Compound; System; Method; Remark; Result
clean (111)-oriented Cu2O surface; "O atom (bonded to C, and to Cu of the surface; accepting an H bond from O) of intact adsorbed acetylacetone (enol), θ = 0.81 nm⁻²"; r2SCAN ΔSCF on r2SCAN+rVV10 geometries; "its lab check passed, but had no case like this; another termination may be more stable; the surface is metastable, as it has a lower form; includes a rearrangement of the slab; less sure, as electrons probably drifted into a level that the hole pulls down"; "O 1s BE (vs. E_vac of the adsorbate-free surface, one-point calibration to experiment) 537.50 eV; ΔE_B(O 1s) relative to the substrate line 1.77 eV; core-hole screening contribution to the O 1s BE shift relative to the substrate signal 1.26 eV"
surface-hydroxylated anatase TiO2(001) (4.7 OH_t/nm²); "surface O atom (bonded to H and Ti, and to Al of the adsorbate; donating an H bond to O; level with the adsorbate-free surface's top heavy atom) beside intact adsorbed AlMe3, θ = 0.78 nm⁻²"; PBEsol ΔSCF on r2SCAN+rVV10 geometries; "its lab check passed, but had no case like this; the real surface's full reconstruction is left out; at best metastable, as a reacted form is lower"; "O 1s BE (vs. E_vac of the adsorbate-free surface, one-point calibration to experiment) 536.82 eV; ΔE_B(O 1s) relative to the substrate line 1.13 eV"
α-cristobalite SiO2(101) with 4.9 single silanols per nm²; "O atom (in C3H9O4Si; bonded to 2 O) of the adsorbed product of the step O-SiHMe(OEt)* + O3 → O-SiMe(OEt)(OOOH)* (earlier: SiHMe(OEt)2 binds at O-H and loses OEt as EtOH), coverage 0.61 per nm²"; PBEsol ΔSCF on r2SCAN+rVV10 geometries; "its lab check passed, but had no case like this; the product may have lower forms; less sure, as electrons probably drifted into a level that the hole pulls down"; "O 1s BE (vs. E_vac of the adsorbate-free surface, one-point calibration to experiment) 541.09 eV; ΔE_B(O 1s) relative to the substrate line 3.15 eV"
clean (10-10)-oriented GaN surface; O atom (bonded to 3 Ga of the surface) of reacted W(CO)6 (split into C6O5W (on Ga and N) and O (on Ga)), θ = 1.01 nm⁻²; PBEsol ΔSCF on r2SCAN+rVV10 geometries; "its lab check passed, but had no case like this; other products may be lower"; O 1s BE (vs. E_vac of the adsorbate-free surface, one-point calibration to experiment) 536.01 eV
bare h-La2O3(0001); "O atom (bonded to C, and to La of the surface; accepting an H bond from O) of intact adsorbed acetylacetone (enol), θ = 0.83 nm⁻²"; HSE06 ΔSCF on r2SCAN+rVV10 geometries; "its lab check passed, but had no case like this; at best metastable, as a reacted form is lower; a little less sure, as it converged slowly"; O 1s BE (vs. E_vac of the adsorbate-free surface, one-point calibration to experiment) 535.34 eV
pristine monoclinic ZrO2(-111); O atom (bonded to C and Al, and to Zr of the surface) of intact adsorbed AlMe2(OiPr), θ = 0.75 nm⁻²; PBEsol ΔSCF on r2SCAN+rVV10 geometries; its lab check passed, but had no case like this; "O 1s BE (vs. E_vac of the adsorbate-free surface, one-point calibration to experiment) 536.96 eV; ΔE_B(O 1s) relative to the substrate line 1.62 eV"
a-Ta2O5 functionalized with OH at 4.7 groups/nm²; "surface O atom (bonded to Ta, and to Zr of the adsorbate; accepting an H bond from O; 1.2 Å below the adsorbate-free surface's top heavy atom) beside the adsorbed product of the step O-H* + Zr(NMe2)4 → O-Zr(NMe2)3* + HNMe2, θ = 0.79 nm⁻²"; HSE06 ΔSCF on r2SCAN+rVV10 geometries; "its lab check passed, but had no case like this; one small patch, and a learned potential made the glass; the surface is metastable, as it has a lower form; the product may have lower forms"; "O 1s BE (vs. E_vac of the adsorbate-free surface, one-point calibration to experiment) 534.66 eV; ΔE_B(O 1s) relative to the substrate line -0.66 eV"
W(110)/a-HfO2/W(110) stack with 6.2 extra O atoms per nm²; "O atom (bonded to 2 Hf at 2.10 to 2.25 Å and 2 W at 2.14 to 2.28 Å; 2.9 Å from the defect's centre; 1.7 Å into the amorphous HfO2 from the electrode's outer plane) at interstitial H (1.2 Å outside the electrode's outer plane) in a stack"; r2SCAN ΔSCF; "atoms' shifts narrowly missed their lab check; one small model of the interface; the stack has a lower, rebuilt form; the oxide's binding energies are probably too high"; O 1s CEBE (zero at E_F, scale calibrated to one measured line) 530.98 eV
amorphous InGaZnO4 with 6.9 OH per nm²; "surface O atom (bonded to H and Ga, and to Mo of the adsorbate; donating an H bond to O; 1.4 Å below the adsorbate-free surface's top heavy atom) beside the adsorbed product of the step O-MoF5* + H2O → O-MoF4(OH)* + HF (earlier: MoF6 binds at O-H and loses F as HF), coverage 0.86 per nm²"; PBEsol ΔSCF on r2SCAN+rVV10 geometries; "its lab check passed, but had no case like this; one small patch, and a learned potential made the glass; the surface is metastable, as it has a lower form; the product may have lower forms"; "O 1s BE (vs. E_vac of the adsorbate-free surface, one-point calibration to experiment) 536.71 eV; ΔE_B(O 1s) relative to the substrate line 2.07 eV"
uncovered (111) face of In2O3 in its bixbyite form; "surface O atom (bonded to 3 In, and to Si of the adsorbate; 0.2 Å above the adsorbate-free surface's top heavy atom) beside reacted SiH2I2 (split into H2ISi (on O) and I (on In)), θ = 0.56 nm⁻²"; r2SCAN ΔSCF on r2SCAN+rVV10 geometries; "its lab check passed, but had no case like this; other products may be lower"; "O 1s BE (vs. E_vac of the adsorbate-free surface, one-point calibration to experiment) 536.72 eV; ΔE_B(O 1s) relative to the substrate line 1.78 eV; O 1s XPS shift due to initial-state effects, measured from the substrate's own peak 1.06 eV; core-hole screening contribution to the O 1s BE shift relative to the substrate signal 0.72 eV"
a-HfO2 functionalized with OH at 6.7 groups/nm²; O atom (bonded to S, and to Hf of the surface) of intact adsorbed SO2, θ = 0.84 nm⁻²; HSE06 ΔSCF on r2SCAN+rVV10 geometries; "its lab check passed, but had no case like this; one small patch, and a learned potential made the glass"; "O 1s BE (vs. E_vac of the adsorbate-free surface, one-point calibration to experiment) 535.65 eV; ΔE_B(O 1s) relative to the substrate line 1.30 eV"
bare (110)-oriented tungsten surface; O atom (bonded to C, and to 2 W of the surface) of intact adsorbed RuCpEt(CO)2, θ = 0.88 nm⁻²; PBEsol ΔSCF on r2SCAN+rVV10 geometries; its lab check passed, but had no case like this; BE(O 1s) relative to the Fermi edge with single-line experimental calibration 531.70 eV
bare (0001)-oriented cobalt surface; "O atom (in OH; bonded to H, and to 3 Co of the surface) of the adsorbed product of the step H2O → OH* + H* (H2O dissociates at a bond to H), θ = 1.19 nm⁻²"; r2SCAN ΔSCF on r2SCAN+rVV10 geometries; the product may have lower forms; BE(O 1s) relative to the Fermi edge with single-line experimental calibration 531.51 eV
hydroxylated wurtzite ZnO(0001), with 5.6 bridging OH per nm²; O atom (bonded to O and 2 Zn of the surface) of adsorbed atomic O, coverage 0.92 per nm²; HSE06 ΔSCF on r2SCAN+rVV10 geometries; "the slab has an unscreened polarization field; the slab's own field lowers the top's lines by roughly 0.2 eV against the substrate's; a bond of the surface opens; less sure, as electrons probably drifted into a level that the hole pulls down"; "O 1s BE (vs. E_vac of the adsorbate-free surface, one-point calibration to experiment) 534.83 eV; ΔE_B(O 1s) relative to the substrate line 1.71 eV"
monoclinic HfO2(010) between Mo(110) electrodes with 5.6 more O per nm²; "O atom (bonded to 1 Al at 2.06 Å and 3 Hf at 2.08 to 2.23 Å; bonded to the added Al; 4.4 Å into the monoclinic HfO2(010) from the electrode's outer plane) at Al on Hf's site (3.3 Å into the monoclinic HfO2(010) from the electrode's outer plane) in a stack"; LAK ΔSCF on r2SCAN geometries; "atoms' shifts narrowly missed their lab check; one small model of the interface; atoms move off their sites; the oxide's binding energies are probably too high"; O 1s CEBE (zero at E_F, scale calibrated to one measured line) 531.12 eV
hydroxylated β-Ga2O3(010), with 5.8 terminal OH and 5.8 bridging OH per nm²; "surface O atom (bonded to Mo of the adsorbate; accepting an H bond from O; 1.6 Å above the adsorbate-free surface's top heavy atom) beside reacted MoF6 (split into F5MoO (with O from the slab, on Ga) and F (on Ga)), coverage 0.73 per nm²"; PBEsol ΔSCF on r2SCAN+rVV10 geometries; "its lab check passed, but had no case like this; other products may be lower"; "O 1s BE (vs. E_vac of the adsorbate-free surface, one-point calibration to experiment) 536.62 eV; ΔE_B(O 1s) relative to the substrate line 0.84 eV"